According to PBE+U, NiTlOF3 (space group P21) has a volume of 13.6 Å³ per atom. At the PET-OMAD-S (machine-learned potential) level, rhombohedral ordered Ge0.25Si0.75 (space group R3m, rhombohedral) shows a lowest optical phonon at the zone centre (negative if imaginary) of 84.78 cm⁻¹. At the PBEsol level, Sc3AlO6 (space group R3) shows a formation energy of -3.46 eV per atom. At the PBE level, SnGeO4 (space group Cmmm) (+2% biaxial strain in the (001) plane, other dimensions held) shows a theoretical band gap of 0.30 eV.